| crystal | case | theory | remark | core-level Y 3d5/2 binding-energy shift (relative to the substrate's own line) [eV] | initial-state part of the Y 3d5/2 shift (relative to the substrate's own line) [eV] | final-state (screening) part of the Y 3d5/2 shift (relative to the substrate's own line) [eV] |
|---|---|---|---|---|---|---|
| fluorinated bixbyite Y2O3(111) at a bridging F coverage of 3.1 nm⁻² | surface Y atom (bonded to 3 O and 3 F; 1.3 Å below the surface's top heavy atom) | r2SCAN ΔSCF on r2SCAN+rVV10 geometries | its lab check passed, but had no case like this; less sure for a transition metal in a compound | 1.10 | 0.90 | 0.20 |